DFT results

With r²SCAN, we obtain for substitutional B on Si sites at the (101) twin boundary of C54-TiSi<sub>2</sub> (area per solute 0.80 nm², axis convention a < b < c) (remark: not checked against measurements) a solute segregation energy to the energetically preferred site from a substitutional site in bulk TiSi<sub>2</sub> (negative if bound) of -0.76 eV.